{"compound": "tetragonal BiAsF10", "space_group": "P4/m, No. 83", "method": "PET-MAD-S 1.6 (machine-learned potential)", "remark": "doubtful: it includes the strain energy of another functional's geometry", "mixing enthalpy with respect to I4/m BiF5 and I4/m AsF5 [meV atom⁻¹]": 38.58}